DFT results

LAK predicts that Y3CuN2S2 in P-4m2, No. 115 has a reciprocal of the direction-averaged inverse hole effective mass of 1.205 m₀.
LDA gives MoBiN3 in Pmc2_1, No. 26 a reciprocal of the direction-averaged inverse hole effective mass of 0.463 m₀.
r²SCAN+D3(BJ)-ATM predicts that AgBa2NaBr6 in R3, No. 146 (remark: doubtful) has a reciprocal of the direction-averaged inverse hole effective mass of 2.799 m₀.
r²SCAN predicts that Lu3GaSiGe3O14 in C2/m has a reciprocal of the direction-averaged inverse hole effective mass of 1.756 m₀ and a frequency of the highest optical mode at Γ in the computed cell of 845.0 1/cm.
LDA gives In2Ga2AlN5 in Imm2 a reciprocal of the direction-averaged inverse hole effective mass of 0.873 m₀.
r²SCAN+D3(BJ)-ATM gives PdRb2TeSe in Imm2, No. 44 (remark: doubtful) a reciprocal of the direction-averaged inverse hole effective mass of 1.132 m₀.
LDA predicts that Zn2SnRb2Te4 in C2/m, No. 12 has a reciprocal of the direction-averaged inverse hole effective mass of 0.509 m₀.
HSE06 predicts that CdMg4S4Se in I-4m2 (remark: doubtful) has a reciprocal of the direction-averaged inverse hole effective mass of 0.635 m₀.
LDA gives RuTaP in F-43m, No. 216 a reciprocal of the direction-averaged inverse hole effective mass of 0.613 m₀.
mBJ predicts that LiSr2AuO4 in P4/mmm has a reciprocal of the direction-averaged inverse hole effective mass of 1.579 m₀.
SCAN+rVV10 predicts that CaMg2NSb in P4/mmm has a reciprocal of the direction-averaged inverse hole effective mass of 0.105 m₀.
r²SCAN predicts that Mg2SiGeSe6 in R3, No. 146 has a reciprocal of the direction-averaged inverse hole effective mass of 0.523 m₀, a frequency of the highest optical mode at Γ in the computed cell of 336.3 1/cm and a mixing energy relative to MgGeSe3 and MgSiSe3 in the R-3 structure of 0.866 meV/atom.
PBEsol predicts that In3Ga2AlP6 in P-4m2 has a reciprocal of the direction-averaged inverse hole effective mass of 0.193 m₀, an arithmetic mean of the Voigt and Reuss shear moduli of 39.53 GPa, a Young's modulus (Voigt–Reuss–Hill average) of 100.9 GPa, a single-crystal elastic constant C11 of 136.0 GPa and a single-crystal elastic constant C12 of 32.20 GPa.
PBEsol predicts that Zn2CdS3 in P3m1, No. 156 (biaxial ε_∥ = +1.6%, (11-20) plane) has a reciprocal of the direction-averaged inverse hole effective mass of 0.391 m₀, a total energy per atom referenced to zero strain of 3.820 meV/atom and a mean in-plane stress σ_∥ (positive = tensile) of 1.977 GPa.
vdW-DF3-opt1 predicts that Sn2SSeTe2 in C2, No. 5 has a reciprocal of the direction-averaged inverse hole effective mass of 0.223 m₀.
N12 gives KNaTe in P-62m, No. 189 a reciprocal of the direction-averaged inverse hole effective mass of 0.922 m₀.
PBEsol predicts that Ga3B2P5 in R3m has a reciprocal of the direction-averaged inverse hole effective mass of 0.261 m₀, an arithmetic mean of the Voigt and Reuss shear moduli of 69.33 GPa, a Young's modulus (Voigt–Reuss–Hill average) of 170.5 GPa, a single-crystal elastic constant C11 of 194.1 GPa and a single-crystal elastic constant C12 of 53.38 GPa.
rev-vdW-DF2 gives Pb2TlKBr6 in R3, No. 146 a reciprocal of the direction-averaged inverse hole effective mass of 0.600 m₀, an arithmetic mean of the Voigt and Reuss shear moduli of 3.35 GPa, a Young's modulus (Voigt–Reuss–Hill average) of 9.44 GPa, a single-crystal elastic constant C11 of 29.01 GPa and a single-crystal elastic constant C12 of 21.19 GPa.
PBEsol predicts that Rb3YBr6 in R-3 (remark: doubtful) has a reciprocal of the direction-averaged inverse hole effective mass of 4.532 m₀.
LAK gives SrBO3 in P1, No. 1 (remark: doubtful) a reciprocal of the direction-averaged inverse hole effective mass of 3.188 m₀.
PBEsol gives BiK2CsF6 in R3, No. 146 (remark: doubtful) a reciprocal of the direction-averaged inverse hole effective mass of 5.190 m₀.
r²SCAN+D3(BJ)-ATM+SOC predicts that AuNa4I2Cl in P2/m, No. 10 has a reciprocal of the direction-averaged inverse hole effective mass of 0.791 m₀.
PBEsol predicts that HfMnBr6 in R-3, No. 148 has a reciprocal of the direction-averaged inverse hole effective mass of 0.932 m₀, an arithmetic mean of the Voigt and Reuss shear moduli of 17.57 GPa, a Young's modulus (Voigt–Reuss–Hill average) of 42.12 GPa, a single-crystal elastic constant C11 of 40.59 GPa, a single-crystal elastic constant C12 of 6.68 GPa and a single-crystal elastic constant C13 of 16.19 GPa.
mBJ predicts that NbScCa2O6 in R-3, No. 148 (remark: doubtful) has a reciprocal of the direction-averaged inverse hole effective mass of 3.652 m₀.
PBEsol predicts that ZnMg4S3Se2 in R3m, No. 160 has a reciprocal of the direction-averaged inverse hole effective mass of 0.432 m₀, an arithmetic mean of the Voigt and Reuss shear moduli of 18.69 GPa, a Young's modulus (Voigt–Reuss–Hill average) of 50.49 GPa, a single-crystal elastic constant C11 of 88.57 GPa and a single-crystal elastic constant C12 of 43.54 GPa.
v2-sregTM predicts that W2InYO8 in P-3m1, No. 164 (remark: doubtful) has a reciprocal of the direction-averaged inverse hole effective mass of 2.015 m₀.
BLYP gives K2MgH3F in Immm a reciprocal of the direction-averaged inverse hole effective mass of 1.821 m₀.
PBEsol predicts that W4GaInCu2O16 in C2, No. 5 has a reciprocal of the direction-averaged inverse hole effective mass of 1.754 m₀, an arithmetic mean of the Voigt and Reuss shear moduli of 54.75 GPa, a Young's modulus (Voigt–Reuss–Hill average) of 146.2 GPa, a frequency of the highest optical mode at Γ in the computed cell of 850.4 1/cm, a mixing energy relative to CuInW2O8 and CuGaW2O8 in the C2/c structure of 7.360 meV/atom and a Hill-averaged Poisson ratio of 0.335.
PBEsol predicts that PdK2S3 in C2/m, No. 12 (remark: doubtful) has a reciprocal of the direction-averaged inverse hole effective mass of 1.315 m₀.
PBEsol gives BiCdInCl6 in P312, No. 149 a reciprocal of the direction-averaged inverse hole effective mass of 0.785 m₀, an arithmetic mean of the Voigt and Reuss shear moduli of 5.55 GPa, a Young's modulus (Voigt–Reuss–Hill average) of 15.03 GPa, a single-crystal elastic constant C11 of 32.19 GPa and a single-crystal elastic constant C12 of 19.90 GPa.
HISS gives Pb2HgI2Cl2 in Cm, No. 8 a reciprocal of the direction-averaged inverse hole effective mass of 0.658 m₀ and a frequency of the highest optical mode at Γ in the computed cell of 187.9 1/cm.
r²SCAN gives RbLiMg3O4 in Cm (remark: doubtful) a reciprocal of the direction-averaged inverse hole effective mass of 1.975 m₀.